Simulation summary

gas-phase protolysis Mo(N(CH₃)₂)4 + HCOOH → Mo(N(CH₃)₂)3(HCOO) + HN(CH₃)₂
functional: ωB97X-D3(BJ)
Mo-O distance (new bond in the first product): 2.11 Å
Mo-O Mayer bond order (new bond in the first product): 0.86
Hirshfeld charge on the Mo in the first product: 0.66 e
H-N distance (new bond in the second product): 1.01 Å
H-N Mayer bond order (new bond in the second product): 0.98